Simulation summary

La4GeAs2S (space group P2/m) by r2SCAN+rVV10 → atomic volume 28.8 A^3/atom
GaNbO4 (space group Pnc2) by r2SCAN shifted to the HSE06 gap → refractive index along the a axis at 589 nm 2.30, refractive index n_b at 589 nm 2.30, refractive index along the c axis at 589 nm 2.13
KBS4O14 (space group Cc) by r2SCAN shifted to the HSE06 gap → absorption threshold for vertical transitions at α = 1 μm⁻¹ 8.45 eV, theoretical absorption edge offset above E_g 0.59 eV, absorption threshold for vertical transitions at α = 10 μm⁻¹ 9.04 eV, α_direct at λ = 589 nm 0.00 per μm, ideal PCE at 0.5 μm absorber thickness (direct transitions only) 0.0 %
V2Se3 (space group P-1) by r2SCAN → C24 1.6 GPa, C25 1.3 GPa, C26 9.1 GPa, C34 -1.1 GPa, C35 7.9 GPa, C36 -6.9 GPa
PbCdI4 (space group C2/m) by r2SCAN+rVV10 → V_zz(Pb) 3.42 ×10²¹ V/m², (V_xx − V_yy)/V_zz at the Pb site 0.86, V_zz(Cd) -1.28 ×10²¹ V/m², (V_xx − V_yy)/V_zz at the Cd site 0.75
RbTlCuCl4 (space group P21/m) by r2SCAN+rVV10 shifted to the HSE06 gap → refractive index extrapolated to infinite wavelength 1.89, optical permittivity ε_opt 3.58, n at 589 nm 2.24, birefringence in the long-wavelength limit 0.173, birefringence at 589 nm 0.584, absorption threshold for vertical transitions at α = 1 μm⁻¹ 2.21 eV
La2CSe (space group R-3m) by r2SCAN → shear modulus 46.5 GPa, Young's modulus 118 GPa, Poisson ratio 0.26, density 6.15 g/cc, bulk modulus 83.3 GPa, Ranganathan–Ostoja-Starzewski anisotropy index 0.36
Na2Ag2MnCl6 (space group C2/m) by r2SCAN+U+rVV10 → ΔH_f -1.41 eV atom⁻¹
Sr2InGeSe5 (space group Cmc21) by r2SCAN+rVV10 → indium 5s occupation number per atom 1.1, normalized first moment of the occupied In 5s projected density of states about E_F -6.66 eV, indium 5p occupation number per atom 1.6, germanium 4s occupation number per atom 1.5, normalized first moment of the occupied Ge 4s projected density of states about E_F -9.33 eV, germanium 4p occupation number per atom 2.2
Y2FeAlC (space group P4/mmm) by r2SCAN → unsigned quadrupole coupling constant (QCC) of Al 0.667 MHz, highest-frequency Al NQR line 0.200 MHz, V_zz(C) -1.99 ×10²¹ V/m², (V_xx − V_yy)/V_zz at the C site 0.00
La2NiSn2 (space group C2/m) by r2SCAN → σ_abs/V for a small spherical nanoparticle in water at λ = 400–700 nm 16 μm²/μm³, σ_abs/V for a small spherical nanoparticle in water at λ = 700–1350 nm 6.3 μm²/μm³
Ir2SnSb (space group Pmc21) by r2SCAN → N(E_F) 0.23 per eV per atom